{"formula": "BaRu2Sb2", "sg": "I4/mmm", "xc": "HISS", "density of states within about 0.2 eV of the Fermi energy [states/eV per atom]": 0.209}
{"formula": "Mo4 Nb1 Si1", "sg": "Amm2, no. 38", "case": "+2% [001] uniaxial strain, lateral dimensions fixed", "xc": "LDA", "density of states within about 0.2 eV of the Fermi energy [states/eV per atom]": 0.843}
{"formula": "Ag1 Al4", "sg": "R3̄m, no. 166", "case": "lattice parameters set to CoAl₄ values", "xc": "HISS", "density of states within about 0.2 eV of the Fermi energy [states/eV per atom]": 0.248}
{"formula": "Fe5 Ti1", "sg": "F4̄3m, no. 216", "case": "at p = 5 GPa", "xc": "optB88-vdW", "density of states within about 0.2 eV of the Fermi energy [states/eV per atom]": 1.180, "spin polarisation near the Fermi level [%]": -29.34, "maximum atom-resolved spin moment [μB]": 2.728}
{"formula": "Nb2 Pd1 Pt1", "sg": "I4/mmm, no. 139", "xc": "PBEsol", "density of states within about 0.2 eV of the Fermi energy [states/eV per atom]": 0.691, "mean Fermi speed [10⁵ m/s]": 5.522, "VRH shear modulus G [GPa]": 105.1, "Young's modulus (Voigt–Reuss–Hill average) [GPa]": 274.3, "second-order elastic constant C11 [GPa]": 300.3, "second-order elastic constant C12 [GPa]": 220.6}
{"formula": "N1 Re3", "sg": "P6̄m2, no. 187", "xc": "WC", "density of states within about 0.2 eV of the Fermi energy [states/eV per atom]": 0.447, "mean Fermi speed [10⁵ m/s]": 5.956}
{"formula": "Au2 Mg3 Sc3", "sg": "P6̄2m, no. 189", "xc": "MS-PBEl", "density of states within about 0.2 eV of the Fermi energy [states/eV per atom]": 0.784}
{"formula": "A15 triniobium germanide", "sg": "Pm3̄n, no. 223", "case": "+3% [001] uniaxial strain, lateral dimensions fixed", "xc": "r²SCAN", "density of states within about 0.2 eV of the Fermi energy [states/eV per atom]": 1.146, "σ (uniaxial, tension positive) [GPa]": 6.940}
{"formula": "Al2 Cu1 Ga1 La1", "sg": "I4mm, no. 107", "case": "-3% (001) biaxial strain", "xc": "rMS-RPBEl", "density of states within about 0.2 eV of the Fermi energy [states/eV per atom]": 0.252, "energy difference ΔE with respect to the unstrained lattice [meV per atom]": 14.67, "average in-plane stress (tensile positive) [GPa]": -4.159}
{"formula": "LaAuZn2Ge", "sg": "Imm2", "xc": "HSE06", "density of states within about 0.2 eV of the Fermi energy [states/eV per atom]": 0.298}
{"formula": "Al4Se3S2", "sg": "C2/m", "xc": "PBEsol", "density of states within about 0.2 eV of the Fermi energy [states/eV per atom]": 0.231}
{"formula": "Bi3 Sr2", "sg": "Immm, no. 71", "case": "lattice parameters set to Ba₂Bi₃ values", "xc": "r²SCAN", "density of states within about 0.2 eV of the Fermi energy [states/eV per atom]": 0.436}
{"formula": "WZnAl2", "sg": "I-4m2", "case": "at 15 GPa", "xc": "PBEsol", "density of states within about 0.2 eV of the Fermi energy [states/eV per atom]": 0.126}
{"formula": "Ba1 Ga2 Sn3", "sg": "P6/mmm, no. 191", "xc": "PBEsol", "remark": "doubtful", "density of states within about 0.2 eV of the Fermi energy [states/eV per atom]": 0.459}
{"formula": "YRu2P2", "sg": "I4/mmm", "xc": "WC", "density of states within about 0.2 eV of the Fermi energy [states/eV per atom]": 0.386}
{"formula": "Al2 Co3 V1", "sg": "P4/mmm, no. 123", "case": "lattice parameters set to ZrCo₃Al₂ values", "xc": "mBEEF", "density of states within about 0.2 eV of the Fermi energy [states/eV per atom]": 0.512, "spin polarisation near the Fermi level [%]": 56.91, "maximum atom-resolved spin moment [μB]": 1.282}